{"formula": "CuAu2AgIn2", "sg": "No. 160", "xc": "PET-OMat-S (machine-learned potential)", "lowest optical phonon frequency at Γ (imaginary shown as negative) [1/cm]": 28.77}
{"formula": "C2H6Zn", "sg": "No. 14", "xc": "DFT-LDA", "lowest optical phonon frequency at Γ (imaginary shown as negative) [1/cm]": 31.14}
{"formula": "IrCo3Ni4Ge4", "sg": "No. 156", "xc": "MACE-MPA-0 (machine-learned potential)", "lowest optical phonon frequency at Γ (imaginary shown as negative) [1/cm]": 45.82}
{"formula": "ordered Mg0.25Zn0.75Se0.25S0.25Te0.5", "sg": "No. 8", "xc": "MACE-MPA-0 (machine-learned potential)", "lowest optical phonon frequency at Γ (imaginary shown as negative) [1/cm]": 45.56}
{"formula": "Fe8Rh3Pt2Ni3", "sg": "Amm2", "xc": "SevenNet-0 (machine-learned potential)", "remark": "doubtful: it relaxed to a cell whose proportions differ from the given one's by over 8%", "lowest optical phonon frequency at Γ (imaginary shown as negative) [1/cm]": 40.75}
{"formula": "Sn6C5Si5", "sg": "No. 156", "xc": "MACE-MPA-0 (machine-learned potential)", "lowest optical phonon frequency at Γ (imaginary shown as negative) [1/cm]": 27.33}
{"formula": "CaPt2AlSn", "sg": "P4/nmm", "xc": "PET-MAD-S 1.6 (machine-learned potential)", "lowest optical phonon frequency at Γ (imaginary shown as negative) [1/cm]": 34.30}
{"formula": "GdPt3Ge", "sg": "No. 99", "xc": "r2SCAN meta-GGA", "lowest optical phonon frequency at Γ (imaginary shown as negative) [1/cm]": 67.26}